SiO2/4H-SiC structure (polar faces) after nitridation, C atom (bonded to 1 H at 1.09 Å, 1 C at 1.70 Å and 2 Si at 1.85 Å; 4.1 Å from the defect's centre; 0.1 Å into the amorphous SiO2 from the interface at the Si face (0001) of 4H-SiC) at an O vacancy with added 2 H (charge +2; 1.3 Å into the amorphous SiO2 from the interface at the Si face (0001) of 4H-SiC) in a stack by HSE06 hybrid DFT (remark: one small model of the interface) → ground-state IAO charge of C -0.63 e